Computed values

GFN1-xTB (tight binding) gives ordered Sn0.25Si0.75C in P3m1 (ε_biax = +3% in the (0001) plane, all other strains zero) an energy relative to the unstrained cell of 32.00 meV/atom and a mean in-plane stress, positive in tension of 13.55 GPa.